Calculated properties

Formula, Space group, Functional, Remark, Result
MgAg6Al, P-6m2, DFT-r2SCAN, -, imaginary part of the interband dielectric function at 3 eV 3.9; imaginary part of the interband dielectric function at 5 eV 3.9
GaAlO3, Pna2_1, DFT-r2SCAN, -, "Pugh's ductility index (B/G) 2.29; longitudinal wave velocity 8.14 km/s; transverse sound velocity 4.28 km/s; average sound velocity 4.78 km/s; Debye characteristic temperature 670 K; κ_ph,min 2.1 W m-1 K-1"
VNi12Ge3, P4/mmm, DFT-r2SCAN, -, hyperbolic window width 0.00 eV; ⟨ε_2^inter⟩ (800–2500 nm) 60
Hf4PdZn3, P4/mmm, DFT-r2SCAN, -, shortest Hf–Zn bond length 2.84 angstrom; shortest Hf–Pd bond length 2.86 angstrom
SrLaMgIn, P4mm, DFT-r2SCAN, -, electric field gradient V_zz at Sr -1.65 ×10²¹ V/m²; (V_xx − V_yy)/V_zz at the Sr site 0.00; absolute value of the nuclear quadrupole coupling constant of strontium 12.2 MHz; highest-frequency Sr NQR line 2.03 MHz; electric field gradient V_zz at La 4.43 ×10²¹ V/m²; (V_xx − V_yy)/V_zz at the La site 0.00
Li2LaNpO2Se2, P4mm, DFT-r2SCAN, -, net magnetization 0.00 μB per atom
Pb4Sb6S13, C2/m, r2SCAN+rVV10, -, average QTAIM atomic volume of Pb 23.8 Å3; average QTAIM atomic volume of Sb 21.8 Å3; average QTAIM atomic volume of S 26.3 Å3
U2PH2S, P-3m1, DFT-r2SCAN, -, DOS at E_F with SOC 0.28 per eV per atom
Ba3Cu3Si2, R-3m, DFT-r2SCAN, -, K_0 46 GPa
CaHfPd6, P4/mmm, DFT-r2SCAN, -, Ca 3d partial density of states at the Fermi level per eV per Ca atom 0.20; Hf 5d partial density of states at the Fermi level per eV per Hf atom 0.37; Pd 4d partial density of states at the Fermi level per eV per Pd atom 0.30
Ba2La4As3N2, I4/mmm, r2SCAN+rVV10, -, enthalpy of formation -1.50 eV per atom
V3S, I-42m, DFT-r2SCAN, -, 3d-projected electron count per V site in the occupied bands 4.1; occupied V 3d band center relative to the Fermi level -1.79 eV; 3p-projected electron count per S site in the occupied bands 4.4; occupied S 3p band center relative to the Fermi level -6.91 eV
Ca3Cu2Zn2As4, P-3m1, DFT-HSE06, -, calculated band-gap energy 0.67 eV
KFePuS3, P21/m, DFT-HSE06, -, calculated smallest direct gap 1.86 eV
PtScF6, P-1, r2SCAN shifted to the HSE06 gap, -, "refractive index for 589 nm light polarised at an angle of 19° to the a-axis 1.65; refractive index (589 nm, 21° from c) 1.66; index of refraction at 48° to the b-axis for a wavelength of 589 nm 1.76"
La3YBi5, P6_3/mcm, r2SCAN+rVV10, -, electric field gradient V_zz at La -3.02 ×10²¹ V/m²; (V_xx − V_yy)/V_zz at the La site 0.69; absolute value of the nuclear quadrupole coupling constant of lanthanum 15.1 MHz; highest-frequency La NQR line 3.06 MHz; electric field gradient V_zz at Y 0.18 ×10²¹ V/m²; (V_xx − V_yy)/V_zz at the Y site 0.00
Ta4Nb5Ru, P4/mmm, DFT-r2SCAN, -, imaginary part of the interband dielectric function at 0.5 eV 95; imaginary part of the interband dielectric function at 0.75 eV 39; imaginary part of the interband dielectric function at 1 eV 29; imaginary part of the interband dielectric function at 1.25 eV 27; imaginary part of the interband dielectric function at 1.5 eV 28; imaginary part of the interband dielectric function at 2 eV 20
La2CuGe, P2_1/m, DFT-r2SCAN, -, enthalpy of formation -0.57 eV per atom
TbNiSb2, P4/nmm, DFT-r2SCAN, -, hyperbolic window width 0.00 eV; ⟨ε_2^inter⟩ (800–2500 nm) 38
ordered Hf0.5Ti0.5Ir, P4/mmm, DFT-r2SCAN, "metallic, and in good metals electrons carry most of the heat", "electronic part of the thermal conductivity at 300 K derived from the electrical resistivity via the W–F law 31 W m-1 K-1; Pugh's ductility index (B/G) 2.83; longitudinal wave velocity 4.65 km/s; transverse sound velocity 2.28 km/s; average sound velocity 2.56 km/s; Debye characteristic temperature 302 K; κ_ph,min 0.80 W m-1 K-1"
EuBS3O12, C2/c, DFT-HSE06, -, calculated band-gap energy 2.74 eV
ScPd5, P-62m, DFT-r2SCAN, -, lightness (L*) 82; a* value -1; yellowness (b*) 6; CIELAB chroma C* 6
BaAg6Te4, Cm, r2SCAN+rVV10, -, theoretical density 7.25 g cm⁻³
Y5CoSe4, I4/m, DFT-r2SCAN, -, shortest Y–Co bond length 2.59 angstrom; shortest Y–Se bond length 2.88 angstrom